Q: What does r2SCAN on r2SCAN+rVV10 geometries give for the adsorbed product of the step O-H* + SiH(NMe2)3 → O-Si(NMe2)3* + H2 on α-cristobalite SiO₂(101) surface with 4.9 single silanol groups per nm² (coverage 0.61 per nm²) (remark: the product may have lower forms)?
A: The shift of the vacuum level by the adsorbate (relative to the adsorbate-free surface) is -0.57 eV.